{"formula": "ordered Hf₀.₅Zr₀.₅O₂", "sg": "Pc", "case": "Ti–Ga defect pair (TiHf–GaHf), polar orthorhombic phase, Hf and Zr in alternate (001) planes, charge 0, spin 1/2, about C1 symmetry, nucleus: Ti with 7 O at 1.85 to 2.38 Å, part of the defect, 1.85 Å from the atom with the most spin", "xc": "PBEsol on HSE06 geometries", "remark": "transition-metal guests' couplings missed their lab check; a lower, rearranged state exists; much of the isotropic part may be the PAW potential's error; the orbital term is left out, and may be large", "⁴⁷Ti Fermi contact term a_iso [MHz]": 3.28}
{"formula": "aluminum adatom on gold (100)", "xc": "r2SCAN+rVV10", "remark": "this method missed its lab check on metal adatoms", "adsorption energy referenced to the isolated gas-phase atom (negative if bound) [eV]": -4.454}
{"formula": "vacant O site with 2 N occupying 2 adjacent O sites, near the amorphous La₂O₃/amorphous SiO₂ interface", "case": "0.5 angstroms inside the La₂O₃ (amorphous) from interface 1", "xc": "HSE", "remark": "one site in one model; a metastable level; involves a charge at which the stack's own anions bond to each other; this method missed its lab check", "ε(+2/+1) − E_VBM, a-La₂O₃ [eV]": 1.76}
{"formula": "hafnium disulfide", "sg": "P3̄m1", "case": "1T phase, [21̄1̄0] uniaxial tensile loading, remaining stresses relaxed to zero", "xc": "r2SCAN+rVV10", "bond distance r_Hf–S (bond with the largest elongation, ε_tensile = 0%) [Å]": 2.540, "bond distance r_Hf–S (bond with the largest elongation, ε_tensile = 1%) [Å]": 2.546, "bond distance r_Hf–S (bond with the largest elongation, ε_tensile = 2.5%) [Å]": 2.556, "bond distance r_Hf–S (bond with the largest elongation, ε_tensile = 5%) [Å]": 2.573, "bond distance r_Hf–S (bond with the largest elongation, ε_tensile = 7.5%) [Å]": 2.592, "bond distance r_Hf–S (bond with the largest elongation, ε_tensile = 10%) [Å]": 2.611}
{"formula": "zinc-blende cadmium sulfide", "case": "Cd-site Ir (IrCd)", "xc": "G0W0 from r2SCAN + r2SCAN relaxation energies", "remark": "spin-orbit coupling matters here, and is left out; less sure for a partly filled d or f shell; a charge may not be stable; an unsure finite-size correction; not converged with the cell's size; not checked against measurements", "(2+/3+) defect level above the top of the valence band [eV]": 0.23}
{"formula": "the second transition state in the aqueous cleavage of the Si-N bond of Si(NHSiH3)(NH2)2-NH2 (a cluster model of silicon nitride) by F⁻ with NH4⁺", "case": "3 further explicit waters, etchant at 1 mol/L, its parts already together, associative path; at this point: Si-N breaks", "xc": "B3LYP-D4/C-PCM", "interatomic distance r(Si-N) for the bond to the departing group [Å]": 2.714, "imaginary frequency (absolute value) [1/cm]": 54}
{"formula": "dinickel silicide", "sg": "Pnma", "case": "Co diffusing by the vacancy mechanism, Ni sublattice, paired with V_Ni, lattice parameters b < a < c", "xc": "r²SCAN", "remark": "this method missed its lab check", "activation energy of diffusion at a fixed vacancy concentration [eV]": 1.26}
{"formula": "germanium (100)-(2×1) surface, dimer dangling bonds each saturated by one H", "case": "reaction Ge-H* + AlMe3 → Ge-Me* + AlHMe2 (ligand's swap with surface hydrogen), 1.28 nm² slab cell", "xc": "r2SCAN+rVV10", "remark": "not checked against measurements", "activation barrier relative to the adsorbed state [eV]": 1.01, "energy of the transition state above the separated reactants [eV]": 0.43, "reverse activation energy from the adsorbed products [eV]": 0.87, "Ea,overall incl. desorption (largest energy increase from any state to a later one) [eV]": 1.01}
{"formula": "GaN (wurtzite), Be content 4.17% and Ge content 4.17% of cation sites", "case": "fully relaxed Ga₄₄Be₂Ge₂N₄₈ supercell, one special quasi-random structure", "xc": "r2SCAN+rVV10", "remark": "not checked against measurements", "lattice parameter a [Å]": 3.161, "c-axis lattice constant [Å]": 5.148}
{"formula": "unfunctionalized AlN(101̄0)", "case": "ordered monolayer of the alcohol C18H38O (R-OH → RO* + H*, R = octadecyl, H* on a surface anion), 4.32 molecules per square nanometre, with 2 in the computational cell", "xc": "BEEF-vdW on rev-vdW-DF2 geometries", "remark": "not checked against measurements", "reaction energy per molecule relative to the uncoated surface and gas-phase molecules (negative = favorable) [eV]": -4.01}
{"formula": "Ru/Pd(111) (single adatom, B step, triangular microfacet)", "xc": "transition-state theory on r2SCAN+rVV10 with PBEsol's prefactor", "remark": "this method missed its lab check on barriers; the adatom is metastable, as it's lower once it enters or rearranges the surface; the slab's magnetism may be an artefact; only a scale, as the barrier is under 3 kT", "rate constant k(250 °C) per path for terrace hops [s⁻¹]": 2.5e+11, "rate constant k(400 °C) per path for terrace hops [s⁻¹]": 4.1e+11}
{"formula": "amorphous 5:1:6 indium-gallium-zinc oxide", "case": "Zn atom (bonded to 4 O at 1.94 to 1.99 Å) (the lower in coupling of 2 such), undefected host, quenched structure no. 7", "xc": "r2SCAN with semicore states", "remark": "such values missed their lab check; a learned potential made the glass", "C_Q(⁶⁷Zn) [MHz]": 13.4}